DFT results

a-HfO2 with an areal fluorine density of 6.7×10¹⁴ cm⁻², reaction Hf* + 4 F* + 2 HCl(g) → Hf vacancy + HfF2Cl2(g) + 2 HF(g) at a top Hf atom (originally bonded to 5 F and 1 O), 1.19 nm² cell; rev-vdW-DF2//r2SCAN+rVV10 (remark: r2SCAN+rVV10 missed its lab check on which materials etch; one patch of a glass that a learned potential made; the surface is metastable, as it has a lower form); total reaction energy per atom removed 3.82 eV
cubic Rh (No. 225), hafnium diffusing by the vacancy mechanism, on Rh's site, paired with a vacancy of Rh; optB86b-vdW on r2SCAN geometries (remark: the same calculation in r2SCAN missed its lab check on differences between solutes); intrinsic diffusion activation energy (equilibrium vacancies) 3.73 eV; activation energy for diffusion with a frozen-in vacancy concentration 1.69 eV
a (001) superlattice of rutile TiO2 and ZrO2, 5 and 1 cation planes in turn, stress-free, space group Cmcm, the ideal rutile cell's axes a ≤ b, single domain at 0 K and fixed strain; DFT-LDA (remark: the same calculation in r2SCAN+rVV10 missed its lab check; the rutile cell can't hold a distortion that may lower it; functionals disagree over twofold along one direction; undoped rutile TiO2 comes out much too soft); directionally averaged static relative permittivity εr 198; out-of-plane εs 372; static relative permittivity along the a axis 111; static relative permittivity along the b axis 111; static relative permittivity along the c axis 372
diamond cubic Si (Fd-3m), Y on Si's site, charge 0, spin 1/2, about C1 symmetry, nucleus: Si with 4 Si at 2.34 to 2.36 Å, 5.27 Å from the atom with the most spin; HSE06 hybrid DFT (remark: sensitive to the k-mesh); spin-up minus spin-down electron count in the atom's Voronoi cell 0.028 electrons; local s-channel spin population (PAW-sphere projection) 0.003 electrons; p-projected spin magnetization within the atom's PAW sphere 0.012 electrons
rutile O2Ti, Al_Ti center, charge +1, spin 1, about Cs symmetry, nucleus: O with 3 Ti at 1.95 to 1.96 Å, 2.73 Å from the atom with the most spin, mean of 4 alike; HSE06 hybrid DFT; ¹⁷O A_iso -1.64 MHz; ¹⁷O dipolar hyperfine coupling T (A∥ = a_iso + 2T) -1.84 MHz; e²qQ/h for ¹⁷O 1.72 MHz; quadrupole asymmetry parameter 0.74; spin-up minus spin-down electron count in the atom's Voronoi cell 0.019 electrons; local s-channel spin population (PAW-sphere projection) 0.001 electrons
BCl3 adsorbed on the clean NiAl(110) surface, coverage 1.08 per nm², intact; r2SCAN+rVV10; surface deformation energy 0.15 eV; deformation energy of the adsorbate 2.83 eV; interaction energy of adsorbate and substrate frozen in their adsorbed geometries -3.65 eV; change in nonlocal dispersion energy on adsorption -0.40 eV; ΔZPVE upon adsorption -0.02 eV; top harmonic vibrational wavenumber of the adsorbate 703 1/cm
gas-phase ligand exchange InCp + AlH3 → InH + AlH2Cp; ωB97X-D3(BJ); entropy of reaction at 298 K and 1 bar 15.5 J/(mol K); ΔZPVE from reactants to products -1.4 kJ/mol
three-coordinated Si defect (2 × Si, 1 × O neighbors) near the interface of Si(001) with a SiO2/ZrO2 stack, SiO2 next to the Si, 0.6 Å into the Si from interface 1, the upper (001) face of Si against SiO2; TASK (remark: one site in one model; the same calculation in HSE06 failed its lab check); Et − Ev (+1/0), Si 0.18 eV
CHCHCHCH(CH)O* → CHCHCHCH(C)O* + H* on Mo(111); rev-vdW-DF2; C-H bond length in the transition state (breaking bond) 1.52 Å; magnitude of the TS imaginary frequency with the slab atoms held fixed 822 1/cm; q_Bader(ads) at the TS -2.44 e; E_ZPE(TS) − E_ZPE(IS) -0.09 eV
inverse spinel O4SnZn2 (No. 91), Pb_Sn center, in the growth that favours it most, with chemical potentials relative to the elements of -1.48 eV for Pb and -3.41 eV for Sn; r2SCAN with HSE06 band edges (remark: not checked against measurements); formation energy in the 0 charge state with the Fermi level at the valence band maximum 0.90 eV; formation energy in the -2 charge state with the Fermi level at the valence band maximum 8.06 eV; formation energy ΔEf with the Fermi level at the center of the bandgap 0.90 eV
a-Al2O3 with a surface OH coverage of 7.2 per nm², reaction [C6H6N]* + WCl5 → Cl* + [C6H6N]WCl4 at a full inhibitor layer of aniline (bound by aniline + OH* → C6H6N* + H2O; 4.5 per nm²), 1.11 nm² cell, gas at 10 Pa; transition-state theory on rev-vdW-DF2//r2SCAN+rVV10 (remark: not checked against measurements; one patch of a glass that a learned potential made; the slab has a lower form; the top may be a constrained point on the way into the layer; with estimated vibrations); log10 of the net rate per site in s⁻¹ at 250 °C, ignoring competing reactions -23.4; log10 of the net rate per site in s⁻¹ at 400 °C, ignoring competing reactions -18.5; log10 of the net rate per site in s⁻¹ at 550 °C, ignoring competing reactions -15.3
gas-phase dissociative electron attachment e⁻ + GeCpMe3 → GeMe3 + Cp⁻; r2SCAN-D4//ωB97X-D3(BJ) (remark: not checked against measurements); Eth (thermochemical, 0 K) 0.88 eV